WC gives Au substituting for Al in A15 Nb3Al in Pm-3n (1 in 8) an electronic density of states near the Fermi level (within about 0.4 eV) of 1.205 states/eV per atom. DFT (PBEsol) gives a neutral tellurium-site vacancy (V_{Te}) (next to 4 Ag and 2 Bi) in Ag3BiTe4 in C2/m, No. 12 (simulation box of 24 atoms) an electronic density of states near the Fermi level (within about 0.4 eV) of 0.391 states/eV per atom.